First-principles data

Crystal & Symmetry & Case & Functional & Tunnelling current at a reverse bias of 0.3 V [log₁₀ of A/cm²] & Area-specific tunnel resistance at V = 0 [log₁₀ of Ω cm²] & Peak tunnelling current density under forward bias [log₁₀ of A/cm²] \\
\hline
tetragonal NaAg$_{3}$Zn$_{2}$Si$_{2}$Se$_{8}$ & P-4, No. 81 & donors: 10, acceptors: 10, bias: 0.3 & Kwant, on bands from HSE06 with spin-orbit coupling & 2.8 & -2.1 & 0.4 \\